Computed values

Q: What does r²SCAN+rVV10 give for a random alloy of Nb3TeSe3 in P63/m?
A: The ΔH_f is -0.90 eV atom⁻¹.

Task: estimate the DFT (r2SCAN) result for a random alloy of Fe0.25Sn0.75Pt3 in Pm-3m, No. 221.
Answer: ΔH_f -0.36 eV atom⁻¹

Task: estimate the DFT (r2SCAN) result for Ca2TiNbO6 in P2_1/m, No. 11.
Answer: ΔH_f -3.27 eV atom⁻¹

Task: estimate the r²SCAN+U result for Magnéli phase V7O13.
Answer: ΔH_f -2.48 eV atom⁻¹
In experiments on it, the formation enthalpy is -4811.5 kJ/mol (298 K).

Q: What does DFT (r2SCAN) give for a random alloy of CuAl0.75In0.25Se2 in I-42d, No. 122?
A: The ΔH_f is -0.70 eV atom⁻¹.

Task: estimate the DFT (r2SCAN) result for SrTiO3 in P2_1/m, No. 11.
Answer: ΔH_f -3.37 eV atom⁻¹
When SrTiO3 (Pm-3m) is measured, the formation enthalpy is -3.4839 eV/atom (298 K).

Q: What does r²SCAN+U give for Dy2Mo2O7 in I4_1/a, No. 88?
A: The ΔH_f is -2.98 eV atom⁻¹.

Q: What does DFT (r2SCAN) give for CeNiAs in P-6m2, No. 187?
A: The ΔH_f is -1.13 eV atom⁻¹.

Task: estimate the r²SCAN+rVV10 result for Sn4Se3S in Pm, No. 6.
Answer: ΔH_f -0.49 eV atom⁻¹

Task: estimate the DFT (r2SCAN) result for Cu2ZnO4 in Fd-3m, No. 227.
Answer: ΔH_f -0.93 eV atom⁻¹

Task: estimate the r²SCAN+U result for WMo2O6 in P42/mnm.
Answer: ΔH_f -2.10 eV atom⁻¹

Task: estimate the r²SCAN+rVV10 result for a random alloy of ZnSn0.375Ge0.625As2 in I-42d, No. 122.
Answer: ΔH_f -0.22 eV atom⁻¹